Computed values

LAK run on SnPtS (P213), (001) surface, 12.2 Å film finished: ionization potential = 4.49 eV
PBEsol run on ordered Cd0.5Zn0.5Te (R3m), (11-20) surface, 8.8 Å film finished: surface energy = 0.27 J/m2
PBE run on trigonal NbLiO3, (11-20) surface, 10.4 Å film finished: electron affinity = 3.51 eV [lab value: NbLiO3 (R3c): electron affinity = 1.5 eV]
r2SCAN run on ordered Ge1.5Sn1.5N4 (R-3m) finished: volume = 11.6 Å³/atom
PBE run on NiNbSi (F-43m), hafnium substituting for niobium (HfNb), 1 in 8 finished: lattice constant a = 5.683 Å, mean distance from the doped site to its 4 nearest neighbours = 2.487 Å, change in volume per atom = 0.678 %
rev-vdW-DF2 run on CdPb3O4 (P4mm), sheet, 1 layer finished: electron effective mass = 0.54 m_e
r²SCAN+D3(BJ) run on BiAgOCl2 (Cmcm), nanosheet, 2 layers (remark: doubtful: the cells may differ in a second way, such as a distortion that only some of them made, so their differences needn't come from the stated change) finished: hole mass (harmonic mean over directions) = 2.414 m_e
PBEsol run on Zr2N (P42/mnm), (100) surface, 5.4 Å film finished: surface energy = 2.49 J/m2